First-principles data

Q: What does r²SCAN+rVV10 give for a surface Si atom (bonded to 4 Ni and Si, and to I of the adsorbate; 0.1 Å above the adsorbate-free surface's top heavy atom) beside reacted SiH2I2 (split into SiH2 (on Ni and Si), I (on Ni) and I (on Si)) on pristine (010) facet of Pnma NiSi (smallest lattice constant b) (coverage 0.89 per nm²) (remark: the thin slab distorts; the surface is metastable, as it has a lower form; other products may be lower)?
A: The shortest bond length Si-Ni is 2.26 Å, the longest bond length Si-Ni is 2.40 Å, the bond length Si-Si is 2.48 Å and the bond length Si-I (to the adsorbate) is 2.55 Å.